Calculated properties

Within HSE06, a vacancy of Ga in wurtzite GaN in P63mc (charge -1, spin 1, about Cs symmetry, nucleus: Ga with 4 N at 1.87 to 2.01 Å, 4.68 Å from the atom with the most spin) (remark: the isotropic part lacks core polarization) is found to have a ⁶⁹Ga isotropic hyperfine coupling of -5.81 MHz and a b(⁶⁹Ga) (axial hf term, A∥ = a + 2b) of 0.45 MHz.